With DFT-r2SCAN, we obtain for the (010) surface of Sc2Ag2SnS6 [C2/m] (16.7 Å film) an electron affinity of 4.31 eV.
With DFT-HSE06, we obtain for the (100) surface of MgAg2SiTe4 [I-42m] (12.6 Å film) an electron affinity of 4.61 eV.
Calculations on a (110) slab of YScN2 [I41/amd, no. 141] (film thickness 6.6 Å) with AM05 yield an electron affinity of 1.76 eV.
With DFT-HSE06, we obtain for a (11-20) slab of BaCaAu2As2 [P-3m1, no. 164] (film thickness 8.9 Å) an electron affinity of 3.14 eV.
Calculations on a thin (010)-oriented layer of Cd2HgTe3 (≈14-Å-thick layer, film plane {110} in the underlying cubic frame, outermost Te exchanged for Se) with TASK yield an electron affinity of 3.88 eV.
Calculations on a (10-10) slab of Ba2MgF6 [P-3m1, no. 164] (film thickness 5.0 Å) with r²SCAN+SOC yield an electron affinity of 0.33 eV.
Calculations on the (001) surface of KLiCu2Cl4 [I222] (4.0 Å film) with DFT (LDA) yield an electron affinity of 2.84 eV.
Calculations on a (100) slab of LaHS2 [P21/m, no. 11] (film thickness 15.6 Å) with optB88-vdW yield an electron affinity of 3.10 eV.
Calculations on a two-dimensional structure of SnPt2Se6 with revTPSS yield an electron affinity of 4.23 eV.
Calculations on the (100) surface of YAgS2 [C2/m] (13.0 Å film) with DFT-HSE06 yield an electron affinity of 2.41 eV.
With DFT-r2SCAN, we obtain for a (001) slab of BiAlO3 [Pcca, no. 54] (film thickness 14.7 Å) an electron affinity of 3.64 eV.
Calculations on a (100) slab of HoCuS2 [Pnma, no. 62] (film thickness 6.7 Å) with DFT-PBEsol (remark: not the ground state) yield an electron affinity of 5.22 eV.
Calculations on the (010) surface of Sr2UCu2S5 [C2/m] (3.9 Å film) with DFT-PBEsol yield an electron affinity of 3.25 eV.
With DFT-HSE06, we obtain for a (0001) slab of InSnBr3 [R-3, no. 148] (film thickness 14.2 Å) an electron affinity of 2.45 eV.
With HISS, we obtain for a (110) slab of Cd2OSe [I-42d, no. 122] (film thickness 5.9 Å) an electron affinity of 4.00 eV.
Calculations on a (010) slab of Ca2AlBiO6 [P21/c, no. 14] (film thickness 5.6 Å) with DFT-PBEsol yield an electron affinity of 4.25 eV.